First-principles data

α-Al2O3, Zn_Al–Zn_Al, charge -1, spin 1/2, about C1 symmetry, nucleus: Al with 6 O at 1.86 to 1.97 Å, 1.86 Å from the atom with the most spin by HSE06 (remark: HSE06, which gave the structure, may spread the hole too far; the isotropic part lacks core polarization) => smallest-magnitude principal component of A(²⁷Al) -11.6 MHz, intermediate-magnitude principal component of A(²⁷Al) -13.6 MHz, aluminum-27 A-tensor principal value with the largest magnitude -13.8 MHz